Formula & Symmetry & Case & Theory & Ti magnetic moment [Bohr magnetons] & Relaxation volume [Å3] & d$_{min}$(Ti-N) [Å] \\
\hline
trigonal diniobium nitride & P$\bar{3}$1m, trigonal & Nb-site Ti & DFT (r2SCAN) & 0 & -2.0 & 2.12 \\